Computed values

YCs₃Br₆ (Fm3̄m), 1.5 GPa by DFT-PBEsol => volume 41.2 Å³ per atom
CuMg₃O₄ (Pm3̄m) by DFT-r2SCAN => volume 9.2 Å³ per atom
BAlN₂ (P4̄m2) by PET-OMAD-S (machine-learned potential) => volume 8.1 Å³ per atom
Si₃Ge₃P₈ (Pm) by MACE-MPA-0 (machine-learned potential) (remark: without LO-TO splitting) => top optical phonon 483 cm⁻¹